{"formula": "In6P2As3Sb", "sg": "No. 156", "case": "N-on-P substitution (site 1 of 2), 1/6 substitution", "xc": "DFT (r2SCAN)", "substitution energy [eV]": 1.67}
{"formula": "Rb2RuCl4Br2", "sg": "No. 139", "xc": "hybrid DFT (HSE06)", "remark": "doubtful: the run may have ended in a false, metastable or unconverged electronic or spin state", "theoretical energy gap [eV]": 0.00}
{"formula": "In4Ga3AlAs8", "sg": "No. 6", "xc": "DFT (r2SCAN)", "lattice constant a [angstrom]": 5.898, "b lattice parameter [angstrom]": 4.156, "unit-cell edge length c [angstrom]": 16.64}
{"formula": "MgIn4Ga4", "sg": "I4/mmm", "xc": "PET-OMat-S (machine-learned potential)", "remark": "doubtful: it relaxed to a cell whose proportions differ from the given one's by over 8%", "formation energy [eV/atom]": 0.01}